At the r²SCAN+rVV10//rev-vdW-DF2 level, the reaction Ru(C6H6)* + O* → Ru(cyclo[CCHCHCHCHCH])* + OH* on Ru(0001) (remark: this method puts whole depositions too far uphill) shows a reaction energy relative to isolated adsorbed species, without coadsorbate interactions of 0.47 eV.

At the RPBE//rev-vdW-DF2 level, H* + BF* → B* + HF* on Mo(111) (remark: not checked against measurements) shows a reaction energy relative to isolated adsorbed species, without coadsorbate interactions of 1.29 eV.

At the rev-vdW-DF2//r²SCAN+rVV10 level, the reaction H* + H* → H2(g) (recombinative desorption) at the two atoms of one dimer (Si-H and Si-H) on H-covered Si(001)-2×1, calculated in a cell of four dimers (surface cell area 1.18 nm²) (remark: not checked against measurements) shows a reaction energy to the separated products of 1.96 eV, a reaction energy, final state = products on the surface before desorption of 1.91 eV and an energy required to desorb the gaseous product of 0.06 eV.

At the optB88-vdW//r²SCAN+rVV10 level, the reaction O-H* + CoCp(CO)2 → O-Co(CO)2* + CpH (CoCp(CO)2 = dicarbonyl(cyclopentadienyl)cobalt) on model SiOCH: methylated a-SiO₂, 2.8 Si-CH₃ nm⁻², 1.4 OH nm⁻² (1.45 nm² surface unit cell) (remark: not checked against measurements; one patch of a glass that a learned potential made; the slab may have a lower form) shows an E(adsorbed products) − E(separated reactants) of 0.44 eV.

At the rev-vdW-DF2//r²SCAN+rVV10 level, the reaction [C4H10O3P]H* + Hf(NEtMe)4 → [C4H10O3P]Hf(NEtMe)3* + HNEtMe (Hf(NEtMe)4 = tetrakis(ethylmethylamido)hafnium) at a full inhibitor layer of butylphosphonic acid (bound by BuPO3H2 + OH* → PC4H10O3* + H2O; 3.3 per nm²) on a-HfO₂ (6.7 OH/nm²) (1.19 nm² surface unit cell) (remark: not checked against measurements; one patch of a glass that a learned potential made) shows an E(adsorbed products) − E(separated reactants) of -0.97 eV and an E(separated products) − E(separated reactants) of -0.43 eV.

At the r²SCAN+rVV10//rev-vdW-DF2 level, cyclo[CH₂CH₂CH₂CH₂CH₂CH₂CHCH]* + * → cyclo[CH₂CH₂CH₂CHCH₂CH₂CHCH]* + H* on IrAl(110) (Al/Ir-terminated) (remark: not checked against measurements) shows a reaction energy relative to isolated adsorbed species, without coadsorbate interactions of 0.36 eV.

At the RPBE//rev-vdW-DF2 level, SiF_ads + H_ads -> HF_ads + Si_ads on CoSi₂(111) (Si-terminated) (remark: not checked against measurements) shows a reaction energy relative to isolated adsorbed species, without coadsorbate interactions of 1.52 eV.

At the r²SCAN+rVV10//rev-vdW-DF2 level, the reaction Al(N(CH3)2)2(dmap)* → Al(N(CH3)2)2* + dmap* on Al/Ni-terminated NiAl(110) (dmap: 1-dimethylamino-2-propoxide) (remark: this method puts whole depositions too far uphill) shows a reaction energy relative to isolated adsorbed species, without coadsorbate interactions of 0.39 eV.

At the rev-vdW-DF2 level, the surface reaction CCCHO_ads → CHCC_ads + O_ads on single-crystal Rh(211) (remark: not checked against measurements) shows a reaction energy relative to isolated adsorbed species, without coadsorbate interactions of -0.17 eV.

According to optB88-vdW//r²SCAN+rVV10, the reaction Si(nBu)(OH)3 → C4H11O3Si* + H* (by O-H scission; Si(nBu)(OH)3 = butyltrihydroxysilane) on clean copper (111) surface (0.88 nm² surface unit cell) (remark: not checked against measurements) has an E(adsorbed products) − E(separated reactants) of -1.04 eV.

According to PBE0-D3(BJ) on r²SCAN+rVV10 geometries, the reaction Si-CH3 + CH3OH → Si-OCH3 + CH4 of one molecule with one Si-CH3 bond in methylated silica glass (SiCOH) with three Si atoms for every two methyl groups (simulation cell Si₂₇C₁₈O₄₅H₅₄) (scission of a representative 1.83 Å bond, with 3 O and 1 C around the attacked silicon and 3 H and 1 Si around the leaving carbon, whose other bonds lie 109°, 111° and 112° from it) (remark: the same calculation in r2SCAN+rVV10 missed its lab check on reaction energies; the glass is a bond-switching model) has a reaction energy E_rxn (w.r.t. the isolated molecule and bare glass, by-product outgassed, negative if downhill) of -1.16 eV.

At the RPBE//rev-vdW-DF2 level, CO₂(ads) → CO(ads) + O(ads) on Si-terminated tetragonal MoSi₂(112) (remark: not checked against measurements) shows a reaction energy relative to isolated adsorbed species, without coadsorbate interactions of 0.04 eV.